Simulation summary

compound & case & theory & remark & result \\
\hline
carbon outdiffusion at the palladium (100) surface & from the preferred subsurface site in the top 2.15 Å to the preferred adsorption site, at 1.6 C atoms per nm² & r2SCAN+rVV10 + harmonic transition-state theory on rescaled rev-vdW-DF2 geometries and vibrations & - & log₁₀(k/s⁻¹) at 200 °C 3.9; log₁₀(k/s⁻¹) at 300 °C 5.5; log₁₀(k/s⁻¹) at 400 °C 6.6 \\
non-crystalline SiO$_2$ with 4.1 surface OH groups per square nanometer & reaction O-H* + SiH2(NEt2)2 → O-SiH2(NEt2)* + HNEt2 (SiH2(NEt2)2 = bis(diethylamino)silane) at a full inhibitor layer of (dimethylamino)trimethylsilane (bound by SiMe3(NMe2) + H* → SiC3H9* + C2H7N; 2.8 per nm²), less one molecule per cell,, 1.45 nm² supercell & HSE06-D3(BJ)//r2SCAN+rVV10 & not checked against measurements; one patch of a glass that a learned potential made; the slab has a lower form & apparent barrier (transition state vs. separated reactants) -0.20 eV; reaction barrier from the adsorbed state 0.55 eV; ΔE‡ shift of the TS level by the inhibitor (inhibited − uninhibited, best site on each) 0.71 eV; E(adsorbed products) − E(separated reactants) -1.09 eV; overall reaction energy, separated reactants to separated products -0.68 eV \\